First-principles data

[RPBE] Mo diffusion in bulk Cu (remark: the same calculation in r2SCAN missed its lab check): energy of substitutional Mo relative to the lowest-energy Mo configuration there = 0.00 eV, relative energy of the substitutional Mo–vacancy pair on Cu sites, referenced to the most stable Mo state there = 0.97 eV
[GGA-PBEsol] Mo diffusion along the symmetric tilt grain boundary of hcp Ru with boundary plane (10-11) and tilt axis [1-210] (remark: the same calculation in r2SCAN missed its lab check): energy of substitutional Mo relative to the lowest-energy Mo configuration there = 0.00 eV, relative energy of the substitutional Mo–vacancy pair on Ru sites, referenced to the most stable Mo state there = 2.16 eV